{"compound": "ThNF", "space_group": "R-3m", "system": "F on N's site, in the growth that favours it most", "method": "r²SCAN with HSE06 band edges", "remark": "further charges may be stable", "midgap formation energy [eV]": -1.11}
{"compound": "brookite (titanium dioxide)", "system": "Ta atom occupying a Ti lattice site, in the growth that favours it most", "method": "r²SCAN with HSE06 band edges", "remark": "further charges may be stable", "midgap formation energy [eV]": -1.42}
{"compound": "monoclinic Ba₂BiSbO₆", "system": "Sn atom occupying a Bi lattice site, in the growth that favours it most", "method": "r²SCAN with HSE06 band edges", "midgap formation energy [eV]": 0.20}
{"compound": "Ge2 O6 Ti1", "space_group": "C2/c", "system": "Al atom occupying a Ti lattice site, in the growth that favours it most", "method": "r²SCAN with HSE06 band edges", "midgap formation energy [eV]": 0.99}
{"compound": "Sc2S3", "space_group": "C2/m", "system": "Mn on Sc's site, site 2a at 0 0 0, in the growth that favours it most", "method": "r²SCAN with HSE06 band edges", "midgap formation energy [eV]": 0.27}
{"compound": "Ag1 Ba1 O9 P3", "space_group": "P2₁2₁2₁", "system": "N atom occupying an O lattice site, site 4a at 0.08 0.4 0.77, in the growth that favours it most", "method": "r²SCAN with HSE06 band edges", "remark": "further charges may be stable", "midgap formation energy [eV]": 1.86}
{"compound": "ordered Sn₀.₈₇₅Ge₀.₁₂₅O₂", "space_group": "Immm", "system": "Sb atom occupying a Sn lattice site, site 2a at 0 0 0, in the growth that favours it most", "method": "r²SCAN with HSE06 band edges", "remark": "further charges may be stable", "midgap formation energy [eV]": -1.36}
{"compound": "Ag1 Bi1 Cr2 O8", "space_group": "I4̄", "system": "Gd atom occupying a Bi lattice site, in equilibrium with the phases into which the crystal would decompose", "method": "r²SCAN with HSE06 band edges", "remark": "further charges may be stable; By its imaginary polar vibration the perfect crystal would distort at 0 K, and these numbers are for the undistorted form", "midgap formation energy [eV]": 0.09}
{"compound": "clinopyroxene CaZnGe₂O₆", "system": "Al atom occupying a Ge lattice site, in the growth that favours it most", "method": "r²SCAN with HSE06 band edges", "remark": "further charges may be stable", "midgap formation energy [eV]": 1.33}
{"compound": "Ge1 O6 Sr1 Te1", "space_group": "P312", "system": "Pr atom occupying a Sr lattice site, in the growth that favours it most", "method": "r²SCAN with HSE06 band edges", "remark": "further charges may be stable", "midgap formation energy [eV]": -0.54}
{"compound": "Ga3O3(PO4)", "space_group": "R3m", "system": "interstitial Ga, in the growth that favours it most", "method": "r²SCAN with HSE06 band edges", "remark": "further charges may be stable", "midgap formation energy [eV]": 1.41}
{"compound": "Ba2 Hf1 O6 Ti1", "space_group": "P4mm", "system": "Ti-on-Hf antisite, in the growth that favours it most", "method": "r²SCAN with HSE06 band edges", "midgap formation energy [eV]": 0.12}